Simulation summary

LiSr₂InB₄O₁₀ (P2₁/c) by r2SCAN => formation energy -2.72 eV/atom
Ca3Mg3InGa2 (P-62m) by r2SCAN => elastic constant (C11) 75.1 GPa, elastic constant (C12) 13.2 GPa, elastic constant (C13) 40.5 GPa, elastic constant (C33) 33.8 GPa, elastic constant (C44) 44.2 GPa
PaV₃O₆ (protactinium vanadium oxide) (R3) by HSE06 => calculated band gap 1.58 eV
SrGa₂TiO₆ (strontium gallium titanium oxide) (C2/c) by r2SCAN => field gradient Vzz (Sr) 8.22 ×10²¹ V/m², field gradient's asymmetry (Sr) 0.56, quadrupole coupling size (Sr) 60.6 MHz, highest NQR line (Sr) 9.84 MHz, field gradient Vzz (Ga) -1.13 ×10²¹ V/m², field gradient's asymmetry (Ga) 0.52